Simulation summary

Crystal & Space group & System & Method & Remark & Result \\
\hline
periclase (MgO) & - & N$_{\mathrm{O}}$-V$_{\mathrm{Mg}}$ complex, charge 0, spin 1/2, about Cs symmetry, nucleus: Mg with 5 O at 2.03 to 2.16 Å and 1 N at 2.21 Å, 2.21 Å from the atom with the most spin, mean of 2 alike & PBEsol on HSE06 geometries & this charge is never the stable one & e²qQ/h for ²⁵Mg 3.01 MHz; Voronoi spin population of the atom -0.001 electrons \\
Al$_{2}$O$_{3}$ with an amorphous structure & - & one triplet O2 molecule, at one cell's bottleneck, centred 1.63 Å from the nearest atom of the undisturbed glass, closest contact O to Al 1.92 Å, at the transition state & r2SCAN+rVV10 & a learned potential made the glass; bonds of the glass change; the search can miss sites where the gas takes an electron or reacts; for the intact gas, which may also react with the glass; the gas reacts beyond the saddle; the gas is partly an ion, which semilocal DFT favours; some of the gas's spin passes to the glass; a lower path may be missing & highest harmonic frequency of the guest (host atoms fixed) 1110 cm⁻¹; ω$_{harm}$ of the guest (2nd highest mode, fixed host) 450 cm⁻¹; rigid-host harmonic frequency ω of guest mode 3 (in descending order of frequency) 390 cm⁻¹; 4th highest harmonic normal-mode frequency of the gas species with the glass network fixed 310 cm⁻¹; 5th highest harmonic normal-mode frequency of the gas species with the glass network fixed 220 cm⁻¹ \\
transition state for diffusion of C into the N-terminated ε-TaN(10-11) surface & - & 1.2 C atoms/nm², between its most stable site up to 2.15 Å deep and that 2.15 to 4.3 Å deep & rev-vdW-DF2 & rough, as the saddle is mainly a motion of other atoms; the saddle leads to a state with a displaced host atom & smaller of the two carbon normal-mode frequencies transverse to the reaction path with the host immobilized 773 cm⁻¹; C vib. freq. (fixed host, higher of 2 modes ⊥ to path) 820 cm⁻¹ \\
gas-phase reaction CH3CH2NH2 → C2H4 + NH3 & - & - & transition-state theory on CCSD(T)//PBE0-D3(BJ) with Lindemann falloff & the same calculation in ωB97M-V missed its lab check on main-group rates & log10 of the first-order rate constant in s⁻¹ at 300 °C under 100 Pa of N$_{2}$ -12.7 \\
gaseous BMe2(NCO) & - & name: (isocyanato)dimethylborane & G0W0@ωB97X-D3(BJ)//ωB97X-D3(BJ) & - & binding energy of the occupied level numbered 7 from the HOMO, degenerate sets counted once 14.7 eV; binding energy of the occupied level numbered 8 from the HOMO, degenerate sets counted once 15.2 eV; binding energy of the occupied level numbered 9 from the HOMO, degenerate sets counted once 16.1 eV; binding energy of the occupied level numbered 10 from the HOMO, degenerate sets counted once 17.4 eV; binding energy of the occupied level numbered 11 from the HOMO, degenerate sets counted once 19.9 eV \\
amorphous In-Ga-Zn oxide (In:Ga:Zn = 2:3:1) & - & O atom (neighbours Ga at 1.89 Å (which has 4 O), Zn at 1.93 Å (3 O), In at 2.24 Å (5 O), In at 2.32 Å (5 O); 3.08 Å from the defect) at an O vacancy with one H 6.0 Å away (charge -1; as H on metal; the missing O was bonded to 1 In and 2 Ga; the metals nearest to the vacant site are In at 2.0 Å, Zn at 2.3 Å, Ga at 2.5 Å, Ga at 3.0 Å and In at 3.1 Å) & HSE06 on r2SCAN geometries & such values missed their lab check; a learned potential made the glass; it may ionize in a larger cell; metals trap two of the electrons, and in HSE06 such forms are almost never as stable as charge +1; the sign means little, as η is near 1 & ¹⁷O quadrupolar coupling constant C_Q 2.80 MHz; quadrupolar asymmetry parameter η$_{Q}$ 0.97 \\
beta-Ga2O3 & C2/m & C on O's site next to Sn on Ga's site, charge 0, spin 1/2, on the Ga site with 6 O at a mean 2.00 Å and the O site with 3 Ga at a mean 1.87 Å, about Cs symmetry, nucleus: O with 3 Ga at 1.84 to 1.97 Å, 2.95 Å from the atom with the most spin & HSE06 & this charge is never the stable one & l = 1 component of the spin population in the atom's PAW sphere 0.022 electrons \\
anation of [Ti(H$_{2}$O)$_{6}$]³⁺ by H$_{2}$PO$_{4}$⁻ in aqueous medium to yield [Ti(H$_{2}$PO$_{4}$)(H$_{2}$O)$_{5}$]²⁺ and H$_{2}$O & - & ligand, in any protonation state: phosphate & PBE0-D3(BJ)/SMD//B3LYP-D4 with no outer waters & the same calculation in ωB97M-V/SMD missed its lab check; the method's mean absolute error on like measurements is 10.0 log units & log10 of the association constant at 25 °C 10.7 \\